Calculated properties

Within HISS, Ga-on-Hf substitutional defect near the amorphous HfO$_{2}$/amorphous InGa$_{3}$Zn$_{2}$O$_{8}$ heterointerface (within a-HfO$_{2}$, 0.8 Å beyond interface 2, first shell of 6 O) (remark: one site in one model; involves a charge at which the stack's own anions bond to each other; the same calculation in HSE06 missed its lab check) is found to have a transition level above valence band of amorphous InGa3Zn2O8 (+1/-1) of 1.81 eV.
Within r2SCAN, an In atom (bonded to 6 O; 2.74 Å from the defect) at interstitial H (charge -1; as a hydroxyl; nearest metals Ga at 2.4 Å, Ga at 2.5 Å, Zn at 2.5 Å, In at 2.7 Å and In at 2.7 Å) in non-crystalline In–Ga–Zn oxide with [In]:[Ga]:[Zn] = 3:2:1 (remark: not checked against measurements; a learned potential made the glass; it may ionize in a larger cell; metals trap two of the electrons, and in HSE06 such forms are almost never as stable as charge +1; without the cell's charged background, about 0.2 eV higher per unit of positive charge; with the core hole its sign may differ) is found to have an initial-state In 1s binding-energy shift (relative to its element's mean in the defect-free film) of -0.06 eV and an initial-state In 1s binding-energy shift (relative to the same atom without the defect) of 0.04 eV.
Within HSE06-D3(BJ)//r2SCAN+rVV10, the reaction Ga(C2H5)3(g) + NH2* → NH(Ga(C2H5)2)* + C2H6(g) (exchange with a surface group; the two bonds swap partners) at a surface Al atom on otherwise bare AlN(10$\bar{1}$0) (neighbouring N atom carrying H, lateral cell area 1.23 nm²) (remark: not checked against measurements) is found to have an adsorption energy before reaction (negative if bound) of -2.43 eV, a reaction energy (from the separated reactants to the separated products) of -1.93 eV, a reaction energy (from the separated reactants to the adsorbed products, before desorption) of -2.25 eV and a desorption energy of the gaseous product of 0.31 eV.
Within HISS, interstitial H in amorphous In-Sn oxide (In:Sn = 9:1) (153-atom sample no. 3) (remark: a learned potential made the glass; the activation energy is too high, to judge by measurements on In-Ga-Zn oxides) is found to have a long-range migration barrier from the deepest site (charge +1) of 1.34 eV.
Within HSE06 ΔSCF, an added O atom (bonded to 2 Si at 1.61 to 1.62 Å with an angle of 121°; 2.9 Å into the amorphous Si3N4 from the interface) at interstitial O (charge 0; 2.9 Å into the amorphous Si3N4 from the interface) in a stack of SiO$_{2}$/Si$_{3}$N$_{4}$ interface (remark: atoms' shifts narrowly missed their lab check; one small model of the interface; atoms move off their sites; includes this model's interface dipole) is found to have a core-level O 1s binding-energy shift (relative to the mean line inside the amorphous SiO2 without the defect) of -0.64 eV.
Within HSE06 on r2SCAN geometries, amorphous BN (sp²-bonded) containing one interstitial Mo atom (E$_{F}$ − E$_{VBM}$ = E$_{g}$/2) (remark: not checked against measurements; the glass is a bond-switching model) is found to have a most stable charge state of 1 e.
An O atom (neighbours Zn at 1.92 Å (which has 4 O), In at 2.05 Å (5 O), In at 2.13 Å (6 O); 3.24 Å from the defect) at an O vacancy holding one H (charge 0; as H on metal; the missing O was bonded to 1 In, 1 Ga and 2 Zn; nearest metals Ga at 2.0 Å, In at 2.1 Å, Zn at 2.1 Å, Ga at 2.9 Å and Zn at 3.3 Å) in amorphous InGaZnO4 (cooled at 3 K/ps) was studied in LAK on r2SCAN geometries (remark: a learned potential made the glass; this form is never the stable one in HSE06), where its net s spin on the atom (in its PAW sphere) equals 0.004 electrons and its net p spin on the atom (in its PAW sphere) equals 0.080 electrons.
An ordered monolayer of the amine C4H11N (R-NH2 → RNH2*, R = butyl) on unmodified copper (110) (surface density 3.72 molecules per nm², 1 in each cell) was studied in rev-vdW-DF2 (remark: this kind of calculation missed its lab check; such tilts were far too large), where its tilt of the tails from the surface normal equals 55 degrees.